DFT results

YHfNi2Al4 (space group Amm2), (010) surface, 10.1 Å film
functional: r2SCAN+rVV10
surface energy per unit area: 2.1 J/m²

beryllium hydride (BeH2) (space group I-42d, no. 122), (110) slab, t_film = 8.3 Å
functional: r2SCAN+rVV10
surface energy per unit area: 1.0 J/m²

Pd2Ge3 (space group Pnma, no. 62), (001) slab, t_film = 9.5 Å
functional: DFT-r2SCAN
surface energy per unit area: 1.1 J/m²

Ta3Mo (space group Immm, no. 71), (010) slab, t_film = 4.6 Å
functional: PET-OMat-S (machine-learned potential)
surface energy per unit area: 2.4 J/m²

PtAg2Cu3 (space group Pmmm, no. 47), (110) slab, t_film = 6.6 Å
functional: r2SCAN+SOC
remark: doubtful: it includes the strain energy of another functional's geometry
surface energy per unit area: 1.2 J/m²

In3P2As (space group C2, no. 5), (100) slab, t_film = 18.9 Å
functional: r2SCAN+D3(BJ)
surface energy per unit area: 0.8 J/m²

V5Se4 (space group I4/m, no. 87), (101) slab, t_film = 6.2 Å
functional: DFT-HSE06
remark: doubtful: it includes the strain energy of another functional's geometry
surface energy per unit area: 1.3 J/m²

Sr2HgAsSb (space group Cmc21, no. 36), (100) slab, t_film = 4.6 Å
functional: MACE-MPA-0 (machine-learned potential)
surface energy per unit area: 0.6 J/m²

Y4Rh2Au (space group R-3m), (10-11) surface, 12.4 Å film
functional: DFT-PBEsol
surface energy per unit area: 1.3 J/m²

TlHgCl3 (space group Pnma, no. 62), (100) slab, t_film = 9.1 Å
functional: DFT (LDA)
remark: doubtful: it includes the strain energy of another functional's geometry
surface energy per unit area: 0.3 J/m²

Hf3Ir3GaGe2 (space group P-62m, no. 189), (10-10) slab, t_film = 5.6 Å
functional: PET-OMAD-S (machine-learned potential)
surface energy per unit area: 2.5 J/m²

GdPtSi (space group I41md, no. 109), (100) slab, t_film = 8.2 Å
functional: DFT-PBEsol
surface energy per unit area: 1.6 J/m²

Ta2AlC (space group R3m, no. 160), (11-20) slab, t_film = 7.7 Å
functional: DFT-HSE06
remark: doubtful: it includes the strain energy of another functional's geometry
surface energy per unit area: 3.1 J/m²

Mg3Y2 (space group P4/mmm, no. 123), (110) slab, t_film = 10.5 Å
functional: PET-MAD-S 1.6 (machine-learned potential)
surface energy per unit area: 0.9 J/m²

La6InSn2 (space group P-62m, no. 189), (10-10) slab, t_film = 7.5 Å
functional: DFT-PBEsol
surface energy per unit area: 1.0 J/m²

LiYCu2P2 (space group P-3m1, no. 164), (10-10) slab, t_film = 6.8 Å
functional: DFT-HSE06
remark: doubtful: it includes the strain energy of another functional's geometry
surface energy per unit area: 1.5 J/m²

MgGa5 (space group C2/m), (110) surface, 14.7 Å film
functional: BEEF-vdW
remark: doubtful: it includes the strain energy of another functional's geometry
surface energy per unit area: 0.5 J/m²

Ta5Co (space group Cmmm, no. 65), (010) slab, t_film = 6.6 Å
functional: PET-OMat-S (machine-learned potential)
surface energy per unit area: 2.5 J/m²

Au3CuGa2 (space group Pmmn), (001) surface, 10.8 Å film
functional: PET-MAD-S 1.6 (machine-learned potential)
surface energy per unit area: 0.9 J/m²

Ir2CuO6 (space group P42/mnm), (100) surface, 4.5 Å film
functional: DFT-PBEsol
surface energy per unit area: 1.6 J/m²

Sc3CAs (space group Cmcm, no. 63), (100) slab, t_film = 3.5 Å
functional: DFT-HSE06
remark: doubtful: it includes the strain energy of another functional's geometry
surface energy per unit area: 1.4 J/m²

Ta4W5 (space group P-3m1, no. 164), (10-10) slab, t_film = 7.8 Å
functional: PET-OMAD-S (machine-learned potential)
surface energy per unit area: 3.4 J/m²

HfCrRuAl (space group F-43m, no. 216), (110) slab, t_film = 6.6 Å
functional: MACE-MPA-0 (machine-learned potential)
surface energy per unit area: 1.8 J/m²

HfNb11 (space group Cmmm, no. 65), (010) slab, t_film = 20.9 Å
functional: HSE12s
remark: doubtful: it includes the strain energy of another functional's geometry
surface energy per unit area: 2.3 J/m²

Ni2Sn (space group P63/mmc, no. 194), (10-10) slab, t_film = 11.0 Å
functional: DFT (LDA)
remark: doubtful: it includes the strain energy of another functional's geometry
surface energy per unit area: 1.9 J/m²

TaNi4Ga (space group C2/m, no. 12), (100) slab, t_film = 6.4 Å
functional: DFT-r2SCAN
surface energy per unit area: 2.0 J/m²

ScAu8Ga2 (space group P-1, no. 2), (001) slab, t_film = 14.8 Å
functional: DFT-r2SCAN
remark: doubtful: it includes the strain energy of another functional's geometry
surface energy per unit area: 0.7 J/m²

Hf4InSn (space group P4/mcc, no. 124), (101) slab, t_film = 4.3 Å
functional: DFT-PBEsol
surface energy per unit area: 1.6 J/m²

ZrTa5C6 (space group Cmmm, no. 65), (010) slab, t_film = 13.4 Å
functional: PET-MAD-S 1.6 (machine-learned potential)
surface energy per unit area: 1.6 J/m²

BaSrCdPBi (space group Cmc21, no. 36), (110) slab, t_film = 13.3 Å
functional: DFT-HSE06
surface energy per unit area: 0.7 J/m²

SrCa5S6 (space group C2/m, no. 12), (010) slab, t_film = 18.1 Å
functional: DFT-r2SCAN
surface energy per unit area: 1.1 J/m²

Zr2InAl (space group I4/mmm), (100) surface, 4.3 Å film
functional: optB88-vdW
remark: doubtful: it includes the strain energy of another functional's geometry
surface energy per unit area: 1.5 J/m²